Simulation summary

According to r²SCAN+rVV10, the etch step (*O)2SiF2 + CF4(g) → (*O)SiF3 + *OCF3 (CF4 breaking the Si-O back bond; once the site has reacted with 1 HF) on hydroxylated α-cristobalite SiO2(101) (4.9 OH/nm², single silanols) (1.63 nm² surface cell) has a Si-F distance at the transition state (a bond that the reaction forms) of 1.71 Å, a O-C distance at the transition state (a bond that the reaction forms) of 2.47 Å, a scissile F–C bond length in the transition structure of 2.27 Å and a scissile Si–O bond length in the transition structure of 1.74 Å.

At the r²SCAN+rVV10 level, the etch step (*Si)3Si(OH) + HF(g) → (*Si)2SiF(OH) + *SiH (HF breaking the Si-Si back bond) on H-covered Si(111) with one adatom bound to each topmost Si (1.15 nm² surface cell) shows a Si-F distance at the transition state (a bond that the reaction forms) of 2.11 Å, a Si-H distance at the transition state (a bond that the reaction forms) of 1.68 Å, a scissile F–H bond length in the transition structure of 1.35 Å, a scissile Si–Si bond length in the transition-state geometry of 2.70 Å and a TS imag. freq. (lower limit) of 805 1/cm.